cubic Mo (space group #229), Ge randomly substituted for Mo, 6.0 defects per 100 lattice sites by GGA-PBEsol → typical Ge–Ge nearest-neighbor distance 3.30 Å, typical interatomic distance from germanium to the closest molybdenum atom 2.69 Å, typical Mo–Mo nearest-neighbor distance 2.67 Å